Simulation summary

With rev-vdW-DF2, we obtain for the reaction SiH2I2* → SiHI2* + H* on Co/Si-terminated CoSi(100) precovered with 5.1 I per nm² (1.17 nm² cell) (remark: the layer rearranges into a higher form than its reference, and a lower one may exist; the search may have missed a lower arrangement of the layer) a TS Si···H distance (bond cleavage) of 2.29 Å, an imaginary frequency of the transition state (magnitude, rigid slab) of 378 cm^-1, a net charge on the adsorbate at the saddle point (Bader partitioning) of -0.12 e and a ZPE correction to the forward barrier of -0.10 eV.
With rev-vdW-DF2, we obtain for SiHCl3* dissociating into SiCl3* and H* on Ru/Si-terminated RuSi (CsCl type) (110) precovered with 6.2 CO per square nanometre (surface cell area 0.97 nm²) (remark: DFT didn't follow the whole path) a TS Si···H distance (bond cleavage) of 1.58 Å, an imaginary frequency of the transition state (magnitude, rigid slab) of 97 cm^-1, a net charge on the adsorbate at the saddle point (Bader partitioning) of 0.00 e and a ZPE correction to the forward barrier of -0.03 eV.
Calculations on the surface reaction Si3H8(ads) + I(ads) → SiH3SiH2SiH2(ads) + HI(ads) on Si-terminated hexagonal MoSi2(10-11) with rev-vdW-DF2 (remark: the surface itself rearranges; the barrier may be too low, as DFT didn't follow the whole path) yield a TS Si···H distance (bond cleavage) of 2.24 Å, a forming H-I bond distance at the TS of 1.75 Å, an imaginary frequency of the transition state (magnitude, rigid slab) of 106 cm^-1, a net charge on the adsorbate at the saddle point (Bader partitioning) of -0.13 e and a ZPE correction to the forward barrier of -0.07 eV.
Calculations on the reaction SiH2I2* → SiHI2* + H* on Si-terminated Mo3Si(110) precovered with 5.9 I per nm² (1.35 nm² cell) with rev-vdW-DF2 (remark: the layer rearranges into a higher form than its reference, and a lower one may exist) yield a TS Si···H distance (bond cleavage) of 2.81 Å, an imaginary frequency of the transition state (magnitude, rigid slab) of 247 cm^-1, a net charge on the adsorbate at the saddle point (Bader partitioning) of -0.74 e and a ZPE correction to the forward barrier of -0.06 eV.
Calculations on SiH2I2* → SiHI2* + H* on Si-terminated C54-TiSi2(111) with 10.3 Cl/nm² preadsorbed (surface cell area 1.36 nm²) with rev-vdW-DF2 (remark: the layer has a lower arrangement that the search missed; the surface itself rearranges; counts from the reactant's rearranged layer; may include a further rebuilding of the surface; the barrier may be too low, as DFT didn't follow the whole path) yield a TS Si···H distance (bond cleavage) of 2.35 Å, an imaginary frequency of the transition state (magnitude, rigid slab) of 654 cm^-1, a net charge on the adsorbate at the saddle point (Bader partitioning) of -0.50 e and a ZPE correction to the forward barrier of -0.09 eV.